{"compound": "monoclinic HfAsO4F", "space_group": "#12", "system": "nitrogen substituting for oxygen (site 1 of 3), 1 out of 16", "method": "HSE06", "energy of substitution [eV]": 4.88}